Simulation summary

lone scandium atom on a free-standing one-layer 1H-WS2 membrane with a small pore of two neighbouring missing S columns | RPBE on r2SCAN+rVV10 geometries (remark: the same calculation in r2SCAN+rVV10 missed its lab check) | depth of the deepest binding site below the free-atom energy (positive if bound): 4.13 eV | relative energy of the permeation transition state (reference: isolated atom): -0.67 eV | energy at the global minimum site vs. adatom on the pristine sheet: -2.94 eV | energy of the penetration transition state referenced to the adatom on the pristine sheet: 0.51 eV